Calculated properties

## indium gallium zinc oxide, O recoil, layered, Ga/Zn-ordered, axes b < a < c, PKA bonded to 1 Ga and 3 In, 182-atom supercell, 0 K, recoil ~3° off [100], 62° from the closest bond direction, impact parameter 0.9 Å to the In atom 3.9 Å ahead, single trajectory, recoil energy 14.3 eV
r²SCAN molecular dynamics results
final number of gallium vacancies (V_Ga): 0.00
final number of indium vacancies (V_In): 0.00
final number of oxygen vacancies (V_O): 1
final number of zinc vacancies (V_Zn): 0.00
final count of defect atoms (interstitials + shifted atoms + antisites): 2
number of atoms that replaced another atom of the same element: 0.00